Crystal	Symmetry	Functional	G-modulus [GPa]	Young's modulus E [GPa]
LaRh2Ga	P63/mmc	r2SCAN	26	71
monoclinic NaTl₂VO₄	P2₁/m	r2SCAN+rVV10	13	34
orthorhombic sodium alanate	Cmcm	PBE	6.7	16
hexagonal Th₂Re₃Mn	P6₃/mmc	r2SCAN	34	97
orthorhombic Hf₃Ir₃PbBi₂	Imm2	r2SCAN	48	130
orthorhombic BaEuMg₂Ag₂	Pmn2₁	PBE	13	35
monoclinic Pt₂CrO₆	P2₁/c	r2SCAN+U	101	262
tetragonal Cu₃B₄S₈	P4̄	PBE	54	137
hexagonal LuNi₃B₂	P6/mmm	r2SCAN	107	274
monoclinic LiTaSiO₅	Cc	r2SCAN	59	151
triclinic FeSb₂O₆	P1	r2SCAN+U	95.1	235
hexagonal HfIr₃	P6₃/mmc	r2SCAN	164	415